Calculated properties

When the (Si_Ga–Mn_Ga) defect complex in wurtzite GaN in P63mc, No. 186 (charge 0, Cs symmetry, local vibrational mode: the 8th highest of 8, in a phonon gap) is calculated with r2SCAN, the angle between the c axis and the displacement of the defect Si atom is 52 degrees. We ran r2SCAN on the (Cu_Zn–Al_Zn) defect complex in zincite (ZnO) (charge 0, C1 symmetry, local vibrational mode: the 7th highest of 7, in a phonon gap) (remark: the structure may be metastable in r2SCAN) and found that its angle between the c axis and the displacement of the defect Al atom is 4 degrees.